We ran r²SCAN on cubic NbCr (Pm-3m, no. 221) and found that its magnetic moment is 0.38 Bohr magnetons per atom.